First-principles data

Q: What does r2SCAN ΔSCF on r2SCAN+rVV10 geometries give for a surface Zn atom (bonded to 3 O, and to Cl of the adsorbate; 0.1 Å above the adsorbate-free surface's top heavy atom; one of 3 alike) beside reacted MoO2Cl2 (split into ClMoO2 (on O and Zn) and Cl (on Zn)) on pristine (10-10)-oriented slab of wurtzite-phase ZnO (coverage 0.75 per nm²) (remark: its lab check passed, but had no case like this; its calibration, in a metal, may not carry over; other products may be lower)?
A: The core-level Zn 2p3/2 binding energy (from the vacuum level of the adsorbate-free surface, calibrated to one measured line) is 1026.71 eV.